Calculated properties

Formula	System	Functional	W-O WBO (bond to leaving group)	IAO charge on the central W atom [e]	IAO charge q(O) of the leaving atom [e]
TS3 for W–O cleavage by H3PO4 in the WO3 cluster model WO2(OH)-OWO2OH in aqueous solution	4 further explicit waters, etchant at 1 mol/L, a path on which the metal first binds the new group; at this point: H transfer	ωB97M-V/SMD//B3LYP-D4	0.23	2.06	-0.83